DFT results

We ran r²SCAN with semicore states on an O atom (bonded to 3 Ga and 1 Zn at 1.87 to 2.50 Å) in amorphous InGaZnO_x (In/Ga/Zn molar ratio 2/3/1) (pristine, quenched model 4) (remark: such values missed their lab check; a learned potential made the glass) and found that its ¹⁷O NMR quadrupolar coupling parameter C_Q is 4.54 MHz.
When an H atom (neighbours Zn at 1.60 Å (which has 4 O), Zn at 1.97 Å (4 O); nearest O at 2.40 and 2.69 Å) at interstitial H (charge -1; as H on metal; nearest metals Zn at 1.6 Å, Zn at 2.0 Å, Zn at 2.4 Å, Ga at 2.5 Å and Ga at 2.9 Å) in amorphous Ga-Zn-O with Ga:Zn = 1:2 is calculated with HSE06 on r²SCAN geometries (remark: such values missed their lab check, which had only other elements; a learned potential made the glass; usually not the lowest form at this charge; includes a lasting rearrangement of the glass), the ²H quadrupole coupling constant C_Q is 0.056 MHz and the asymmetry parameter η of the electric field gradient tensor is 0.33.
When the band of the C-N stretch of N bonded to C and Mo (mixed with the rock of CH3 bonded to C; skeletal bend at C bonded to three C and N; the 2nd highest in wavenumber of 3 such; one mode per cell) at the reacting site after the step Si-H* + Mo(NtBu)2(NMe2)2 → Si-Mo(NtBu)2(NMe2)* + HNMe2 on Si(100)-(2×1) with the dangling bond of each dimer atom saturated by H (cell area 1.2 nm²) is calculated with rev-vdW-DF2 (remark: the product may have lower forms), the mean bond distance of the stretching bonds is 1.452 Å.
We ran harmonic transition-state theory on r²SCAN+rVV10//rev-vdW-DF2 on the elementary step Si3H8(ads) → SiH3SiHSiH3(ads) + H(ads) on CsCl-structured RuSi(110) terminated by both Ru and Si, at a trimethylenemethane precoverage of 2.1 nm⁻² (0.97 nm² cell, tmm: trimethylenemethane) (remark: the same calculation in rev-vdW-DF2 missed its lab check on clean surfaces' barriers; an adsorbate has partly split; it may split as it lands; the barrier may be far too high, as the path may not begin at the reactant's lowest pose) and found that its decadic logarithm of the forward rate coefficient in s⁻¹ at 200 °C is -0.2, its decadic logarithm of the forward rate coefficient in s⁻¹ at 300 °C is 2.5 and its decadic logarithm of the forward rate coefficient in s⁻¹ at 400 °C is 4.4.
We ran r²SCAN on HSE06 geometries on interstitial Ag in monoclinic HfO2 (P21/c) (charge +2, spin 1/2, about Ci symmetry, nucleus: Hf with 7 O at 2.04 to 2.22 Å, 2.99 Å from the atom with the most spin, mean of 2 alike) (remark: hardly checked against measurements for such a metal; the isotropic part lacks core polarization) and found that its isotropic hyperfine coupling constant of ¹⁷⁷Hf is -6.10 MHz and its ¹⁷⁷Hf dipolar HFC A_dip (A∥ = A_iso + 2A_dip) is -0.24 MHz.
When an O atom (neighbours Ga at 1.83 Å (which has 5 O), Zn at 1.96 Å (4 O), Zn at 2.03 Å (4 O), Zn at 2.23 Å (4 O)) in amorphous InGaZnO4 of low density (5.53 g/cm³) (defect-free, quenched sample 5, 1 eV broadening, energy scale calibrated to ZnO's measured peak) is calculated with r²SCAN with a full core hole (remark: such values missed their lab check; a learned potential made the glass), the onset energy of the oxygen K-edge NEXAFS spectrum at the 0.25 Mb level is 532.36 eV, the O K-edge XAS centroid (528–548 eV) is 538.59 eV, the energy of the 1st of 2 peaks in the oxygen K-edge X-ray absorption spectrum is 535.7 eV and the photon energy of O K-edge absorption peak 2 of 2 is 537.5 eV.
When densified glassy SiO2 with a single Co interstitial (charge state +1, E_F at midgap, averaged over the lowest-energy site of each cell) is calculated with HSE06 on r²SCAN geometries (remark: not checked against measurements; the glass is a bond-switching model), the solution energy relative to a free Co atom is -1.93 eV.
When Si on C's site near the interface of nitrided SiO2 on the polar faces of 4H-SiC (3.1 Å into the 4H-SiC from interface 2, the C face, (000-1), of 4H-SiC against nitrided SiO2, at a site bonded to 4 Si) is calculated with TASK (remark: one site in one model; the same calculation in HSE06 missed its lab check), the U_eff (q = -1) is 0.28 eV.
When the recoil ejection of O from the surface of fluorinated bixbyite In2O3(111), with 10.1 F per nm² (kick along the outward normal to the O atom, which has 3 O-In bonds to the surface and lies 1.27 Å below the highest atom, 1.78 nm² cell at 0 K, one trajectory after a recoil of 7.199 eV) is calculated with r²SCAN molecular dynamics, the backward pull on the O atom 5.89 fs into the trajectory is 3.33 eV/Å, the backward pull on the O atom 12.62 fs into the trajectory is 4.88 eV/Å, the backward pull on the O atom 19.97 fs into the trajectory is 3.49 eV/Å, the backward pull on the O atom 32.21 fs into the trajectory is 1.31 eV/Å, the backward pull on the O atom 47.99 fs into the trajectory is 0.72 eV/Å and the backward pull on the O atom 68.99 fs into the trajectory is 0.34 eV/Å.
We ran RPBE ΔSCF on r²SCAN+rVV10 geometries on a Cl atom (bonded to Si, and to Ir of the surface) of intact adsorbed SiMeCl3 on Ir(111)-(2×2) with 0.25 ML of O in fcc sites (surface coverage 0.98 nm⁻²) (remark: its lab check passed, but had no case like this; at best metastable, as a reacted form is lower) and found that its BE(Cl 2p3/2) relative to the Fermi edge with single-line experimental calibration is 199.57 eV.
We ran r²SCAN with HSE06 band edges + a polaron self-interaction correction on a Ca dopant on a Hf site in ordered Hf0.5Zr0.5O2 (No. 2) (ordered phase of the alloy) (remark: a charge may not be stable) and found that its no-phonon line energy for electron trapping by the defect in charge state -1 is 4.27 eV, its reorganization energy for electron capture by the q = -1 defect is 1.41 eV, its average vibrational quantum for electron capture by a centre of charge -1 is 62 meV, its lower bound on the electron–phonon coupling strength (Huang–Rhys S) for electron capture at defect charge -1 is 22.9, its classical ΔE_b for nonradiative electron capture at charge -1 is 1.44 eV and its emission FWHM at room temperature for electron capture in charge state -1 is 0.76 eV.
When a near-interface oxygen vacancy in the a-HfO2/a-InGaZnO4 stack with 2 Al substituted for 2 Hf next to the vacancy (d_int = 0.0 Å (in a-HfO2, from interface #1)) is calculated with HISS (remark: one site in one model; a metastable level in HSE06; the defect moves or rebonds away from this site; involves a charge at which the stack's own anions bond to each other; an unsure charge correction; the same calculation in HSE06 missed its lab check), the +2/+1 CTL referenced to the VBM of amorphous InGaZnO4 is 2.09 eV.
When polar orthorhombic (Pca21) ZrO2 with Mg on 6.25% of the cation sites and W on 6.25% of the cation sites (stress-free, one quasi-random Zr28Mg2W2O64 cell) is calculated with r²SCAN+rVV10, the effective coordination number of Mg is 6.1, the average bond distance of Mg to its bonded neighbors is 2.142 Å, the effective coordination number of Zr is 6.6, the average bond distance of Zr to its bonded neighbors is 2.139 Å, the effective coordination number of W is 6.3 and the average bond distance of W to its bonded neighbors is 1.966 Å.
When an unsupported (110) film with a thickness of 1.12 nm, made of tungsten (No. 229) (slab of 5 atomic layers, ordered F adlayer (7 atoms/nm²) on the top surface, 300 K, transport along [1-1-1]) is calculated with PBEsol + non-self-consistent spin-orbit coupling on rescaled r²SCAN geometries (remark: not checked against measurements), the ballistic-limit G/W (chemical potential shift Δμ = -0.2 eV) is 12.6 G₀/nm, the ballistic-limit G/W (chemical potential shift Δμ = -0.1 eV) is 12.7 G₀/nm, the ballistic-limit G/W (chemical potential shift Δμ = +0.1 eV) is 13.4 G₀/nm and the ballistic-limit G/W (chemical potential shift Δμ = +0.2 eV) is 14.7 G₀/nm.
We ran harmonic transition-state theory on RPBE//rev-vdW-DF2 on the reaction Cu(P(CH3)3)(acac)* → Cu(acac)* + P(CH3)3* on Al-terminated θ-CuAl2(001) precovered with 16.4 H per nm² (1.83 nm² cell, acac: acetylacetonate) (remark: the surface itself rearranges; a bond is so stretched that an adsorbate may be little more than its pieces; the layer rearranges into a higher form than its reference, and a lower one may exist; an adsorbed state may be short-lived; it may split as it lands; the saddle has no imaginary mode on a rigid slab; may include a further rebuilding of the surface; may be too fast, as any rise to the separated fragments isn't counted; the reactant is unbound in this method, so this means little) and found that its decadic logarithm of the forward rate coefficient in s⁻¹ at 200 °C is 0.6, its decadic logarithm of the forward rate coefficient in s⁻¹ at 300 °C is 2.6 and its decadic logarithm of the forward rate coefficient in s⁻¹ at 400 °C is 4.0.
We ran transition-state theory on r²SCAN+rVV10 on an isolated W adatom on Al(111) under 3% biaxial tensile strain (remark: not checked against measurements; functionals disagree on its spin; the prefactor is assumed, and may be tenfold off) and found that its exchange frequency per pathway with a surface atom at 25 °C is 1.1e+09 s⁻¹, its exchange frequency per pathway with a surface atom at 100 °C is 7.8e+09 s⁻¹, its exchange frequency per pathway with a surface atom at 250 °C is 7.9e+10 s⁻¹ and its exchange frequency per pathway with a surface atom at 400 °C is 3.1e+11 s⁻¹.